SiGe7 [P-4m2, tetragonal], under uniaxial strain of -2% in the [110] direction by PBEsol => energy relative to the unstrained cell 2.706 meV/atom, uniaxial stress, positive in tension -1.887 GPa
CsBrF2 [R-3m], +0.75% biaxial strain in the (0001) plane by MACE-MPA-0 (machine-learned potential) => energy relative to the unstrained cell 0.089 meV/atom, mean in-plane stress, positive in tension 0.078 GPa